{"formula": "ZnGaNO", "sg": "Pmc2₁, #26", "case": "(010) surface, 16.7 Å thick", "xc": "PBEsol", "electron affinity χ [eV]": 4.81}
{"formula": "intermetallic ScMn₂Al₄", "sg": "I4/mmm, #139", "xc": "rVV10", "magnetic moment per atom [Bohr magnetons per atom]": 0.45}
{"formula": "Bi₃Te₂Se₂", "sg": "C2/m, #12", "case": "(110) surface, 8.3 Å thick", "xc": "HSE06", "ionization energy [eV]": 4.47}
{"formula": "L12 Pt₃In", "case": "Ti at the In position, 1 out of 8", "xc": "LDA", "density of electronic states g(E) within roughly 0.4 eV on either side of the Fermi level [states/eV per atom]": 0.659}
{"formula": "wurtzite ZnO", "sg": "P63mc", "case": "Cr substituting for Zn, 1 in 24", "xc": "r²SCAN", "remark": "doubtful: the moment doesn't fit the electron count, so bands are partly filled on this k-mesh", "net spin magnetisation per cell [μB]": 3.664, "largest single-site spin moment (m_max) [μB]": 2.939}
{"formula": "strontium bismuth oxide (Sr₃BiO₆)", "sg": "R-3, #148", "case": "Ba at the Sr position (site 2 of 2), 8.33% Ba doping", "xc": "optPBE-vdW", "density of electronic states g(E) within roughly 0.4 eV on either side of the Fermi level [states/eV per atom]": 1.132}
{"formula": "yttrium niobium oxide (YNbO₄)", "sg": "P2/c, #13", "case": "neutral interstitial Nb, 24-atom supercell", "xc": "HSE06", "greatest distance moved by any host atom [Å]": 0.263}
{"formula": "intermetallic Au₃Ag₃In₂", "sg": "P3m1, #156", "case": "neutral In-site vacancy (next to 3 Ag and 6 In), 32-atom supercell, referenced to the pure elements", "xc": "PET-MAD-S 1.6 (machine-learned potential)", "formation energy [eV]": -0.16}
{"formula": "hafnium bismuth antimonide (Hf₄Bi₃Sb₅)", "sg": "Fmm2, #42", "xc": "PBEsol", "remark": "doubtful", "density of electronic states g(E) within roughly 0.4 eV on either side of the Fermi level [states/eV per atom]": 0.359}
{"formula": "intermetallic BaAu", "sg": "Pnma, #62", "case": "Cu at the Au position, 1 out of 16", "xc": "r2SCAN+SOC", "density of electronic states g(E) within roughly 0.4 eV on either side of the Fermi level [states/eV per atom]": 0.641}
{"formula": "Mn2FePdNi2", "sg": "P4mm", "case": "(110) surface, 5.8 Å film", "xc": "r2SCAN+rVV10", "density of electronic states g(E) within roughly 0.2 eV on either side of the Fermi level [states/eV per atom]": 0.529, "spin polarization around the Fermi energy [%]": -39.82, "largest single-site spin moment (m_max) [μB]": 4.250}
{"formula": "La₂Fe₂GeSi", "sg": "P4mm, #99", "case": "Ga at the Si position, 1 out of 4", "xc": "HISS+SOC", "remark": "doubtful: the cells may be in different spin or electronic states, so their differences needn't come from the stated change", "density of electronic states g(E) within roughly 0.4 eV on either side of the Fermi level [states/eV per atom]": 0.576}
{"formula": "intermetallic TiNb", "sg": "I4/mmm, #139", "xc": "HSE03", "density of electronic states g(E) within roughly 0.4 eV on either side of the Fermi level [states/eV per atom]": 1.399}
{"formula": "Hf₂VS₄Se₂", "sg": "C2/m, #12", "case": "2D sheet, 1-layer", "xc": "HSEsol", "magnetic moment per atom [Bohr magnetons per atom]": 0.11}
{"formula": "ZrIn2", "case": "(001) film, about 14 Å thick, with Zn for the outermost In", "xc": "HISS", "density of electronic states g(E) within roughly 0.2 eV on either side of the Fermi level [states/eV per atom]": 0.381}
{"formula": "intermetallic PtNi₅", "sg": "P-3m1, #164", "case": "(10-10) surface, 4.4 Å thick", "xc": "r²SCAN", "average nearest-neighbor distance ⟨dNN⟩ [Å]": 2.386, "film thickness measured between the outermost atomic centers [Å]": 3.304, "shortest nearest-neighbor distance [Å]": 2.335}
{"formula": "intermetallic CrRuIrGa", "sg": "F-43m, #216", "xc": "PBEsol", "remark": "not the ground state", "elastic stiffness coefficient c12 [GPa]": 204.4, "elastic stiffness coefficient c44 [GPa]": 156.6, "largest single-site spin moment (m_max) [μB]": 2.139, "isotropic Poisson ratio (VRH)": 0.297, "longitudinal sound speed in the polycrystalline material [km/s]": 5.708, "polycrystalline transverse sound velocity [km/s]": 3.065}
{"formula": "rubidium potassium silver carbide (RbK₂Ag₃C₆)", "sg": "C2/m, #12", "xc": "MACE-MPA-0 (machine-learned potential)", "ΔHf [eV per atom]": 0.27}
{"formula": "NiAs-type IrSn", "case": "Mn at the Ir position, 8.33% Mn doping", "xc": "PBEsol", "density of electronic states g(E) within roughly 0.4 eV on either side of the Fermi level [states/eV per atom]": 0.501, "spin polarization around the Fermi energy [%]": -12.14, "net spin magnetisation per cell [μB]": 3.162, "largest single-site spin moment (m_max) [μB]": 3.275}
{"formula": "InAlBP₃", "sg": "P3m1, #156", "xc": "HSE06", "volume [A^3/atom]": 19.1}
{"formula": "wurtzite MgSe", "sg": "P6₃mc, #186", "case": "Co at the Mg position, 1 out of 24", "xc": "LDA", "net spin magnetisation per cell [μB]": 3, "largest single-site spin moment (m_max) [μB]": 2.313}
{"formula": "InGaSeTe", "sg": "P6₃mc, #186", "case": "2D sheet, 1-layer", "xc": "r2SCAN+D3(BJ)", "ΔHf [eV per atom]": -0.48}
{"formula": "Cu₃AsS₄", "sg": "P-43m, #215", "case": "Ge at the S position, 1 out of 16", "xc": "HSE06", "remark": "doubtful: the average over energy may be far from the value at the Fermi level itself, and can even change the other way", "density of electronic states g(E) within roughly 0.4 eV on either side of the Fermi level [states/eV per atom]": 0.208}
{"formula": "intermetallic TiWCo₄", "sg": "P-6m2, #187", "case": "neutral Co-site vacancy (site 3 of 3), 36-atom supercell", "xc": "r²SCAN", "density of electronic states g(E) within roughly 0.4 eV on either side of the Fermi level [states/eV per atom]": 1.174, "spin polarization around the Fermi energy [%]": -19.35, "net spin magnetisation per cell [μB]": 32.26, "largest single-site spin moment (m_max) [μB]": 1.612}
{"formula": "cadmium zinc indium oxide (CdZnIn₄O₈)", "sg": "C2/m, #12", "case": "neutral interstitial O, 28-atom supercell", "xc": "PBEsol", "calculated HOMO-LUMO gap [eV]": 0.150}
{"formula": "Ag2Al", "sg": "C2/c", "case": "(100) surface, 10.6 Å film", "xc": "EAM (force field)", "specific surface energy [J/m^2]": 1.09}
{"formula": "LaRh2Si2N", "sg": "I4/mmm", "case": "(100) surface, 8.0 Å film", "xc": "r2SCAN+SOC", "remark": "doubtful: it includes the strain energy of another functional's geometry", "specific surface energy [J/m^2]": 1.86}
{"formula": "FeNiB", "sg": "Pmma", "case": "neutral B vacancy (next to 3 Fe and 6 Ni), 36-atom cell, from the pure elements", "xc": "r2SCAN+rVV10", "remark": "doubtful: it includes the strain energy of another functional's geometry", "formation energy [eV]": 1.45}
{"formula": "CaPdIn2", "sg": "Cmcm", "xc": "vdW-DF2", "density of electronic states g(E) within roughly 0.2 eV on either side of the Fermi level [states/eV per atom]": 0.429}
{"formula": "ZrIrAs", "sg": "P31m", "case": "neutral As-on-Ir antisite, 27-atom cell, from the pure elements", "xc": "PBEsol", "formation energy [eV]": 1.67}
{"formula": "barium iron silicide (BaFeSi₃)", "sg": "I4mm, #107", "case": "(100) surface, 8.5 Å thick", "xc": "HISS", "calculated bandgap energy [eV]": 0.00}
{"formula": "orthorhombic LaTaO₄", "case": "Cu at the Ta position, 1 out of 4", "xc": "HSE06", "lattice parameter a [Å]": 3.908, "cell parameter along the b axis [Å]": 14.44, "lattice parameter c [Å]": 5.568, "doped-site bond distance d_avg, averaged over the 6 nearest neighbours [Å]": 1.895, "relative change in volume per atom [%]": -4.470}